Calculated properties

formula; space group; case; functional; remark; result
free-standing HfO2 slab (parent phase: polar orthorhombic Pca21, orientation: (111), cation layers: 8); -; polar axis along c, 4 H2O adsorbed on each surface and 1 H⁺ transferred from the positive to the negative surface per 45 Å² cell; r2SCAN+rVV10; not checked against measurements; "⟨M–O⟩ bond length of 3-coordinated O at the positive polar (P⁺) termination 2.12 Å; average Bader charge of 3-fold coordinated O on the positive polar surface -1.31 e; ⟨M–O⟩ bond length of 4-coordinated O at the positive polar (P⁺) termination 2.16 Å; average Bader charge of 4-fold coordinated O on the positive polar surface -1.33 e; mean metal–OH distance for OH bonded to 1 metal atom at the positive polar face 2.10 Å; average Bader charge of OH coordinated to 1 cation on the positively polarized surface -0.68 e"
gas-phase reaction Zr(OEt)4 + NH3 → Zr(NH2)(OEt)3 + EtOH; -; -; ωB97M(2)//PBE0-D3(BJ); not checked against measurements; enthalpy of reaction at 298 K 81.1 kJ mol⁻¹
alpha-quartz SiO2; P3221; N on O's site next to P on Si's site, charge +1, spin 1/2, about C1 symmetry, nucleus: P with 3 O at 1.53 Å and 1 N at 1.62 Å, part of the defect, 1.62 Å from the atom with the most spin; DD-PBE0 on HSE06 geometries; -; N↑ − N↓ in the atom's Voronoi cell 0.009 electrons
Sc-doped wurtzite AlN with Sc on 16.7% of cation sites; -; (0001)-oriented film at -2% biaxial strain, single Al40Sc8N48 special quasirandom structure; DFT (LDA); the same calculation in r2SCAN+rVV10 missed its lab check; "high-frequency relative permittivity ε_∞ perpendicular to c 4.89; optical dielectric constant along the c-axis 5.14"